{"formula": "CaMgTl2Cl6", "sg": "R-3", "xc": "DFT-PBEsol", "remark": "without LO-TO splitting", "highest phonon wavenumber at q = 0 (without LO–TO splitting) [cm⁻¹]": 274}
{"formula": "In4AlGaP2Sb4", "sg": "P1, No. 1", "xc": "AM05", "remark": "doubtful: it includes the strain energy of another functional's geometry", "enthalpy of formation [eV atom⁻¹]": -0.14}